Simulation summary

Within PET-OMAD-S (machine-learned potential), NbMo [Pm-3m] is found to have an E_form of -0.11 eV atom⁻¹.
Within r2SCAN+SOC, La3Y3Bi3Te2Se [Cm] (under 1 GPa pressure) is found to have a density of states within about 0.4 eV of the Fermi energy of 0.464 states/eV per atom.
Pb3Sn2S4Se [R3m] was studied in DFT-r2SCAN (remark: doubtful: the gap is so narrow that the bands may be inverted), where its electron effective mass m* equals 0.11 m0.
NiPtAl2 [P4/mmm] was studied in PET-OMat-S (machine-learned potential), where its mean atomic volume equals 13.5 Å³ per atom.
Within r2SCAN+D3(BJ), La3H3I2ClBr3 [Cm] is found to have an E_form of -1.92 eV atom⁻¹.
Within DFT-PBEsol, ZnTlAsSe [R3m] is found to have a mean atomic volume of 26.5 Å³ per atom.
FePdP [P4/nmm] was studied in DFT-r2SCAN, where its frequency of the lowest Γ-point optical mode (negative values denote imaginary frequencies) equals 64.03 1/cm.
Sc2Zr2Cu [I4/mmm] (at the lattice parameters of Sc2Zr2Ag) was studied in DFT-PBEsol, where its ρ_ab (phonon-limited, 300 K) equals 82.19 μΩ-cm, its phonon-limited electrical resistivity ρ_c at 300 K equals 151.8 μΩ-cm, its total EPC strength λ equals 1.145 and its electron mean free path at 300 K equals 1.525 nm.
AgMgSbO4 [I-4] was studied in DFT-PBEsol, where its single-crystal elastic constant C33 equals 58.20 GPa, its single-crystal elastic constant C44 equals 14.93 GPa, its Poisson's ratio (Voigt–Reuss–Hill average) equals 0.414, its longitudinal sound velocity v_l (polycrystalline) equals 3.830 km s⁻¹, its isotropic aggregate V_S equals 1.469 km s⁻¹ and its Debye temperature from elastic constants equals 193.6 K.
Within TPSS, ordered Ba0.25Ca0.75HN [I4mm] is found to have an electron effective mass m* of 0.32 m0.
Within MACE-MPA-0 (machine-learned potential), ordered Ta0.5Nb0.5Co3Al2 [I4/mmm] (-2.25% (001) biaxial strain, out-of-plane dimension fixed) (remark: without LO-TO splitting) is found to have a top zone-centre optical mode of 413 1/cm.
SrZn2Pd3 [P6/mmm] was studied in DFT-HSE06, where its density of states within about 0.4 eV of the Fermi energy equals 0.292 states/eV per atom, its G_VRH equals 45.06 GPa, its VRH-averaged elastic modulus E equals 116.2 GPa, its single-crystal elastic constant C11 equals 143.5 GPa, its single-crystal elastic constant C12 equals 51.47 GPa and its single-crystal elastic constant C13 equals 66.02 GPa.